DFT results

GGA-PBE gives P substituting for O (4-fold site) in hexagonal La2O3 [P-3m1] (1 in 18) a lattice constant a of 4.023 Å, a lattice constant c of 6.223 Å, a mean distance from the doped site to its 4 nearest neighbours of 2.779 Å and a change in volume per atom of 4.814 %.
GGA-PBEsol predicts that rhombohedral Ga3InP4 [R3m] has a lattice constant a of 3.918 Å and a lattice constant c of 38.56 Å.
GGA-PBEsol predicts that P substituting for N (site 1 of 2) in Ta3CN2 [Cm] (1 in 12) has a lattice constant a of 7.742 Å, a lattice constant b of 2.984 Å, a lattice constant c of 5.916 Å, a mean distance from the doped site to its 6 nearest neighbours of 2.356 Å and a change in volume per atom of 2.700 %.
r²SCAN predicts that orthorhombic TiZrSi4 [F222] has a lattice constant a of 4.954 Å, a lattice constant b of 8.495 Å and a lattice constant c of 8.762 Å.
GGA-PBEsol gives I substituting for Te (site 2 of 3) in Cd5HgS3Te3 [P3m1] (1 in 9) a lattice constant a of 4.368 Å, a mean distance from the doped site to its 4 nearest neighbours of 3.018 Å and a change in volume per atom of 1.090 %.
GGA-PBEsol gives MgCd2ZnS4 [P3m1] a lattice constant a of 4.006 Å and a lattice constant c of 13.13 Å.
r²SCAN gives geikielite (TiMgO3) [R-3] a lattice constant a of 5.055 Å and a lattice constant c of 13.87 Å. When it is measured, a = 5.054, c = 13.905 Å (geikielite, powder, 298 K, after cooling from 890 C, X-ray diffraction).
GGA-PBE predicts that CdSc2S4 [I-4] has a lattice constant a of 5.794 Å and a lattice constant c of 11.48 Å.
rVV10 gives rhombohedral WTe2 [R3m] a lattice constant a of 3.602 Å, a lattice constant c of 21.44 Å, a density of 9.081 g/cm³, a mean distance to the nearest neighbour of 2.768 Å and a mean spacing of the layers of 7.146 Å. Measurements on WTe2 (Pmn21) find a density of 9.43 g/cm³.
GGA-PBEsol predicts that Sb substituting for Si (next to 1 Mo, 5 Pt and 2 Si) in MoPt2Si3 [Pmc21] (1 in 12) has a lattice constant a of 3.510 Å, a lattice constant b of 9.241 Å, a lattice constant c of 5.521 Å, a mean distance from the doped site to its 8 nearest neighbours of 2.710 Å and a change in volume per atom of 2.721 %.
GGA-PBE predicts that Sn at the Al position (SnAl) (site 2 of 3) in rhombohedral Al3GaO6 [R3] (16.7% Sn) has a lattice constant a of 4.991 Å, a lattice constant c of 13.60 Å, a mean distance from the doped site to its 6 nearest neighbours of 2.232 Å and a change in volume per atom of 7.767 %.
r²SCAN+D3(BJ) predicts that Te [C2] has a lattice constant a of 7.733 Å, a lattice constant b of 4.468 Å, a lattice constant c of 5.937 Å, a density of 6.198 g/cm³, a mean distance to the nearest neighbour of 2.851 Å and a mean distance from Te to its 2 nearest neighbours of 2.851 Å. Measurements on Te (rhombic (as listed), metallic) find a density of 6.25 g/cm³.
GGA-PBE predicts that vanadium at the Cr position (site 2 of 3) in trigonal Cr5Te8 [P-3m1] (20% V) has a lattice constant a of 7.919 Å, a lattice constant c of 6.034 Å, a mean distance from the doped site to its 8 nearest neighbours of 2.813 Å and a change in volume per atom of -0.949 %.
r²SCAN gives triclinic Pb3S2Se [P-1] a lattice constant a of 4.277 Å, a lattice constant b of 8.551 Å and a lattice constant c of 9.548 Å.
r²SCAN+D3(BJ) gives W substituting for Mo in NbMoSe4 [P-6m2] (1 in 4) a lattice constant a of 3.380 Å, a lattice constant c of 12.89 Å, a mean distance from the doped site to its 6 nearest neighbours of 2.540 Å and a change in volume per atom of -0.059 %.
GGA-PBE predicts that Ti at the vanadium position (Ti_V) in hexagonal VNb4C2N3 [P-6m2] (1 in 4) has a lattice constant a of 2.972 Å, a lattice constant c of 14.14 Å, a mean distance from the doped site to its 6 nearest neighbours of 2.210 Å and a change in volume per atom of 0.669 %.
GGA-PBEsol predicts that Sn substituting for Si (8-fold site) in Ca5Si3 [Fmmm] (1 in 12) has a lattice constant a of 10.73 Å, a lattice constant b of 10.73 Å, a lattice constant c of 14.67 Å, a mean distance from the doped site to its 8 nearest neighbours of 3.301 Å and a change in volume per atom of 1.490 %.
r²SCAN predicts that In substituting for Ge in TiGeO4 [Cmmm] (1 in 4) has a lattice constant a of 6.505 Å, a lattice constant b of 6.460 Å, a lattice constant c of 2.966 Å, a mean distance from the doped site to its 6 nearest neighbours of 2.114 Å and a change in volume per atom of 4.635 %.
r²SCAN gives B at the C position (B_C) (next to 4 V and 2 W) in orthorhombic VWC2 [Pmm2] (12.5% B) a lattice constant a of 2.784 Å, a lattice constant b of 2.884 Å, a lattice constant c of 4.988 Å, a mean distance from the doped site to its 6 nearest neighbours of 2.200 Å and a change in volume per atom of 1.284 %.
GGA-PBEsol gives a film, in (111) orientation, of Fe (about 12 Å thick) a lattice constant a of 3.947 Å, a mean distance to the nearest neighbour of 2.362 Å and a height between the outermost atoms of 11.02 Å.
GGA-PBEsol predicts that Fe at the Ni position (FeNi) in orthorhombic NiGe [Pnma] (6.25% Fe) has a lattice constant a of 5.329 Å, a lattice constant b of 3.397 Å, a lattice constant c of 5.780 Å, a mean distance from the doped site to its 10 nearest neighbours of 2.532 Å and a change in volume per atom of -0.203 %.
GGA-PBEsol predicts that In at the Sn position (InSn) in tetragonal SnZnAu2Te4 [I-42m] (1 in 4) has a lattice constant a of 6.259 Å, a lattice constant c of 12.56 Å, a mean distance from the doped site to its 4 nearest neighbours of 2.814 Å and a change in volume per atom of -0.436 %.
GGA-PBE gives N at the O position (NO) (next to 1 Ga and 3 In) in monoclinic GaInO3 [Cm] (8.33% N) a lattice constant a of 13.04 Å, a lattice constant b of 3.288 Å, a lattice constant c of 6.215 Å, a mean distance from the doped site to its 4 nearest neighbours of 2.138 Å and a change in volume per atom of 1.962 %.
GGA-PBEsol gives CsCl-type KI a lattice constant a of 4.227 Å.